- PdNi4 in R-3m, no spin: DFT (PBE) (remark: doubtful: it includes the strain energy of another functional's geometry) energy relative to the ferromagnetic start 68.01 meV per Ni atom
- PtNi4 in C2/m, AFM, alternating (010) planes: DFT (PBE) (remark: doubtful: it includes the strain energy of another functional's geometry) energy relative to the ferromagnetic start 58.37 meV per Ni atom
- Ni in Fm-3m, spins alternating (111) planes: DFT (r2SCAN) (remark: doubtful: it includes the strain energy of another functional's geometry) energy relative to the ferromagnetic start 88.70 meV per Ni atom
- PtNi6 in C2/m, nonmagnetic calculation: DFT (PBEsol) energy relative to the ferromagnetic start 45.03 meV per Ni atom